First-principles data

PET-OMAD-S (machine-learned potential) run on cassiterite (tin dioxide), +2.4% biaxial strain in the (110) plane finished: E_strain = 19.84 meV atom⁻¹, average in-plane stress (tensile positive) = 10.36 GPa
Stillinger-Weber (force field) run on tetragonal ordered HgS0.5Te0.5 in P-4m2, +2% biaxial strain in the (001) plane finished: E_strain = 3.680 meV atom⁻¹, average in-plane stress (tensile positive) = 1.034 GPa
PET-OMAD-S+D3(BJ) (machine-learned potential) run on tetragonal HgNa2O2 in I4/mmm, -1% uniaxial strain along [100] finished: E_strain = 0.335 meV atom⁻¹, uniaxial normal stress (compression negative) = -0.710 GPa
DFT (PBEsol) run on rhombohedral SnMgPb2Te4 in R3m, -1% biaxial strain in the (11-20) plane finished: E_strain = 1.639 meV atom⁻¹, average in-plane stress (tensile positive) = -0.861 GPa
DFT-LDA run on Al4N3P in Pm, -1.5% biaxial strain in the (001) plane finished: E_strain = 5.189 meV atom⁻¹, average in-plane stress (tensile positive) = -4.616 GPa
r2SCAN meta-GGA run on CaBiS2Br in C2/m, +3% biaxial strain in the (010) plane, other dimensions held finished: E_strain = 9.371 meV atom⁻¹, average in-plane stress (tensile positive) = 1.618 GPa
AM05 run on rhombohedral lanthanum gallate, +3.6% biaxial strain in the (0001) plane finished: E_strain = 31.99 meV atom⁻¹, average in-plane stress (tensile positive) = 11.87 GPa
SCAN+rVV10 run on monoclinic arsenic telluride, -4.5% uniaxial strain along [001] finished: E_strain = 7.082 meV atom⁻¹, uniaxial normal stress (compression negative) = -1.716 GPa
PET-OMat-S (machine-learned potential) run on trigonal B3P2Sb in P3m1, +0.5% biaxial strain in the (0001) plane finished: E_strain = 0.687 meV atom⁻¹, average in-plane stress (tensile positive) = 1.571 GPa
DFT-LDA run on monoclinic Al3PAsSb in Cm, +6.75% shear strain between [010] and [001] finished: E_strain = 13.64 meV atom⁻¹, shearing stress (τ) = 2.737 GPa
DFT (PBEsol) run on tetragonal CdSiBi2 in I-42d, +2% uniaxial strain along [100], other dimensions held finished: E_strain = 2.360 meV atom⁻¹, uniaxial normal stress (compression negative) = 1.133 GPa
MACE-MPA-0 (machine-learned potential) run on tetragonal PbLaO2Br in I4mm, +2% biaxial strain in the (001) plane, other dimensions held finished: E_strain = 7.176 meV atom⁻¹, average in-plane stress (tensile positive) = 2.435 GPa
PET-OMat-S (machine-learned potential) run on WC-type molybdenum mononitride in P-6m2, +1.2% shear strain between [11-20] and [0001] finished: E_strain = 0.537 meV atom⁻¹, shearing stress (τ) = 1.268 GPa
PET-OMAD-S (machine-learned potential) run on tetragonal cadmium diarsenide in I4_122, -1.6% uniaxial strain along [001] finished: E_strain = 0.961 meV atom⁻¹, uniaxial normal stress (compression negative) = -0.786 GPa
DFT (PBEsol) run on monoclinic ordered Mg0.5Zn0.5O in C2/m, -3% uniaxial strain along [010] finished: E_strain = 7.692 meV atom⁻¹, uniaxial normal stress (compression negative) = -8.296 GPa
SevenNet-l3i5 (machine-learned potential) run on rhombohedral Mo2Si3C5 in R3m, -1% uniaxial strain along [0001] finished: E_strain = 1.253 meV atom⁻¹, uniaxial normal stress (compression negative) = -3.538 GPa